First-principles data

Pb1 Rh2 Sn3 (Fmm2)
functional: DFT (r2SCAN)
formation energy from the elements: -0.28 eV/atom

Cd1 Hg5 Se2 Te4 (C2)
functional: r2SCAN+D3(BJ)-ATM
volume per atom: 32.9 Å^3/atom

Cl4 Li1 Sc1 (P2/m)
functional: rVV10
G_H: 10.11 GPa
E_Hill: 26.05 GPa
Poisson's ratio (Voigt–Reuss–Hill average): 0.288

Al1 Hg3 La1 (I4mm)
functional: DFT-PBEsol
remark: without LO-TO splitting
maximum zone-center phonon frequency (no LO-TO splitting): 308 cm⁻¹

In2Al5As4P3 (R3m)
functional: HSE12
computed bandgap: 1.80 eV

Ag1 O2 Sr1 (P4/mmm), +1.6% uniaxial strain along [001], other dimensions held
functional: DFT (LDA)
remark: without LO-TO splitting
maximum zone-center phonon frequency (no LO-TO splitting): 596 cm⁻¹

Hf1 In2 N4 Zn1 (Pm)
functional: DFT-PBEsol
transverse elastic wave velocity in the polycrystal: 2.575 km s⁻¹
elastic-constant Debye temperature T_D: 353.8 K

Ag1 Au1 Hf1 Zn1 (F-43m), on the lattice of HfAuCuZn
functional: DFT-PBEsol
remark: without LO-TO splitting
maximum zone-center phonon frequency (no LO-TO splitting): 169 cm⁻¹